Computed values

Task: estimate the HSE06+rVV10 on r2SCAN+rVV10 geometries result for one Sr atom on free-standing monolayer 1T-PtS2 with two S vacancies, one in each face and as close as they can be (where it lands, in a periodic sheet of 46 atoms).
Answer: highest filled level relative to the vacuum (on the atom's side) -5.13 eV and lowest empty level relative to the vacuum (on the atom's side) -4.17 eV

Task: estimate the r2SCAN+rVV10 result for lone bismuth adatom on suspended monolayer 1H-WS2 with one oxygen dopant replacing an S atom of the upper face (adsorbed from above, 81-atom sheet supercell).
Answer: highest filled level relative to the vacuum (on the atom's side) -5.25 eV and lowest empty level relative to the vacuum (on the atom's side) -4.02 eV

Q: What does HSE06+rVV10 on r2SCAN+rVV10 geometries give for a single Pt adatom on suspended single-layer 1H-MoS2 containing one S vacancy in its upper face, at 4% biaxial tension (adsorbed from above, 80-atom sheet supercell)?
A: The highest filled level relative to the vacuum (on the atom's side) is -6.07 eV and the lowest empty level relative to the vacuum (on the atom's side) is -4.87 eV.